According to PET-OMat-S (machine-learned potential), the (11-20) surface of CrMnTe2 (P-3m1) (4.2 Å film) has a surface energy σ of 0.24 J/m2.
According to PET-MAD-S 1.6 (machine-learned potential), the (11-20) surface of NbSiC2 (P63mc) (4.8 Å film) has a surface energy σ of 1.97 J/m2.
According to DFT (PBEsol), the hexagonal AgBaAs (112̄0) surface (P6₃/mmc, hexagonal) (9.1 Å film) has a surface energy σ of 0.80 J/m2.
According to DFT (PBEsol), the monoclinic Cu₆Ni (100) surface (C2/m, monoclinic) (8.3 Å film) has a surface energy σ of 1.84 J/m2.
At the DFT-LDA level, the t-Te (0001) surface (4.0 Å film) shows a surface energy σ of 0.70 J/m2.
At the MACE-MPA-0 (machine-learned potential) level, the thortveitite-type Cd₂As₂O₇ (110) surface (11.1 Å film) shows a surface energy σ of 0.35 J/m2.
According to SevenNet-0 (machine-learned potential), the C40 TaSi₂ (0001) surface (4.4 Å film) has a surface energy σ of 1.71 J/m2.
According to DFT-LDA, the rock-salt LaTe (110) surface (6.8 Å film) (remark: doubtful: it includes the strain energy of another functional's geometry) has a surface energy σ of 0.83 J/m2.
According to RPBE, the tetragonal AlCuCoTi (110) surface (P4mm, tetragonal) (7.9 Å film) has a surface energy σ of 1.66 J/m2.
According to PET-MAD-S 1.6 (machine-learned potential), the WC-type WN (112̄0) surface (5.7 Å film) has a surface energy σ of 1.91 J/m2.
At the DFT-LDA level, the trigonal ordered Cd₀.₅Hg₀.₅Te (112̄0) surface (P3m1, trigonal) (6.9 Å film) (remark: doubtful: it includes the strain energy of another functional's geometry) shows a surface energy σ of 0.28 J/m2.
According to optB86b-vdW, the (11-20) surface of GeSiCSn (R3m) (3.7 Å film) (remark: doubtful: it includes the strain energy of another functional's geometry) has a surface energy σ of 1.03 J/m2.
According to PET-OMAD-S (machine-learned potential), the FeB-type TiSi (100) surface (Pnma, orthorhombic) (6.5 Å film) has a surface energy σ of 2.50 J/m2.
At the rev-vdW-DF2 level, the hexagonal SnKAs (101̄0) surface (P6₃mc, hexagonal) (14.2 Å film) (remark: doubtful: the cells may differ in a second way, such as a distortion that only some of them made, so their differences needn't come from the stated change) shows a surface energy σ of 0.68 J/m2.
At the DFT (PBE) level, the wurtzite MgTe (112̄0) surface (P6₃mc, hexagonal) (6.9 Å film) shows a surface energy σ of 0.31 J/m2.
According to PET-MAD-S 1.6 (machine-learned potential), the rhombohedral Ba₂N (101̄1) surface (R3̄m, rhombohedral) (13.4 Å film) has a surface energy σ of 0.31 J/m2.
At the DFT (PBEsol) level, the L12-ordered PdFe₃ (111) surface (4.2 Å film) shows a surface energy σ of 2.16 J/m2.
According to PW91, the cubic Co (111) surface (Fm3̄m, cubic) (8.0 Å film) (remark: doubtful: it includes the strain energy of another functional's geometry) has a surface energy σ of 2.03 J/m2. When Co (Fm-3m) is measured, the mean surface energy is 2.282 J/m² (high temperature, near melting point).
According to MACE-MPA-0 (machine-learned potential), the (010) surface of ZrO2 (Pca21) (5.1 Å film) has a surface energy σ of 1.22 J/m2. Measurements on ZrO2 (monoclinic, P21/c) find a mean surface energy of 1.9 J/m² (surface enthalpy, derived from experimental data).
According to MACE-MPA-0 (machine-learned potential), the trigonal Cd₂MgSeTe₂ (112̄0) surface (P3m1, trigonal) (4.5 Å film) has a surface energy σ of 0.18 J/m2.
At the DFT (PBE) level, the monoclinic In₃Sc₂YN₆ (100) surface (C2/m, monoclinic) (7.0 Å film) (remark: doubtful: it includes the strain energy of another functional's geometry) shows a surface energy σ of 0.98 J/m2.
At the DFT (PBE) level, the cubic Re₂MoTi (110) surface (Fm3̄m, cubic) (6.6 Å film) shows a surface energy σ of 3.06 J/m2.
According to MACE-MPA-0 (machine-learned potential), the zinc-blende GaAs (110) surface (6.0 Å film) has a surface energy σ of 0.58 J/m2. In the lab, the (110) surface of GaAs (F-43m) shows a surface energy of 0.76 J/m² ((110) face, fracture surface energy).
At the LDA+U level, the orthorhombic ordered Hf₀.₅Ti₀.₅O₂ (110) surface (Pmc2₁, orthorhombic) (10.7 Å film) (remark: doubtful: it includes the strain energy of another functional's geometry) shows a surface energy σ of 0.71 J/m2.
According to DFT (PBE), the (100) surface of Sr2CuO2Br2 (I4/mmm) (6.0 Å film) has a surface energy σ of 0.95 J/m2.
According to DFT (PBE), the rhombohedral TaSiC₂ (112̄0) surface (R3m, rhombohedral) (8.0 Å film) has a surface energy σ of 1.82 J/m2.
At the PET-OMat-S (machine-learned potential) level, the trigonal Al₂Ti₄CN (101̄0) surface (P3̄m1, trigonal) (10.4 Å film) shows a surface energy σ of 2.42 J/m2.
At the PET-MAD-S 1.6 (machine-learned potential) level, the monoclinic ordered MgS₀.₆Se₀.₄ (010) surface (Cm, monoclinic) (4.1 Å film) shows a surface energy σ of 0.52 J/m2.
According to rev-vdW-DF2, the cubic ScN (001) surface (4.5 Å film) (remark: doubtful: it includes the strain energy of another functional's geometry) has a surface energy σ of 1.47 J/m2.
According to DFT (PBEsol), the γ-AlH₃ (010) surface (11.0 Å film) has a surface energy σ of 0.52 J/m2.
At the r2SCAN+rVV10 level, the orthorhombic YbSi (001) surface (Cmcm, orthorhombic) (11.5 Å film) (remark: doubtful: it includes the strain energy of another functional's geometry) shows a surface energy σ of 1.10 J/m2.
At the DFT (PBEsol) level, the monoclinic NbTe₂ (010) surface (C2/m, monoclinic) (7.2 Å film) shows a surface energy σ of 0.77 J/m2.